DFT results

amorphous Sb21Se43Te36; r2SCAN+rVV10 (remark: a learned potential made the glass); density 5.372 g/cm³; Young's modulus 18.6 GPa; mean bond length 2.688 Å; formation energy -0.0313 eV/atom
melt-quenched amorphous Ta0.69Si0.31O2.34; r2SCAN+rVV10 (remark: a learned potential made the glass); density 5.957 g/cm³; Young's modulus 84.7 GPa; mean coordination of the cations 5.09; mean bond length 1.862 Å; formation energy -3.00 eV/atom
amorphous Si81Ca19 oxynitride with 14% N; r2SCAN+rVV10 (remark: a learned potential made the glass); density 2.573 g/cm³; Young's modulus 81.1 GPa; mean coordination of the cations 4.34; mean bond length 1.839 Å; formation energy -2.74 eV/atom
amorphous Al40Si30Y30 oxynitride with 12% N; r2SCAN+rVV10 (remark: a learned potential made the glass); density 3.617 g/cm³; Young's modulus 111 GPa; mean coordination of the cations 4.84; mean bond length 1.971 Å; formation energy -3.09 eV/atom
a-Fe0.64B0.21P0.15; DFT (r2SCAN) (remark: a learned potential made the glass); density 6.788 g/cm³; mean coordination 11.4; mean bond length 2.423 Å; formation energy -0.0833 eV/atom
melt-quenched amorphous silicon aluminum oxynitride (Al/(Si+Al) = 0.39, N/(N+O) = 0.6); r2SCAN+rVV10 (remark: a learned potential made the glass); density 2.962 g/cm³; Young's modulus 188 GPa; mean coordination of the cations 4.09; mean bond length 1.767 Å; formation energy -1.85 eV/atom
melt-quenched amorphous S0.76Ga0.19Ge0.05; r2SCAN+rVV10 (remark: a learned potential made the glass); density 2.660 g/cm³; Young's modulus 18.6 GPa; mean bond length 2.225 Å; formation energy -0.286 eV/atom
amorphous Ti70B30; DFT (r2SCAN) (remark: a learned potential made the glass); density 4.477 g/cm³; mean coordination 11.5; mean bond length 2.664 Å; formation energy -0.277 eV/atom